First-principles data

Zn4YMg [Immm, orthorhombic] was studied in r2SCAN+SOC, where its volume equals 18.5 Å³/atom.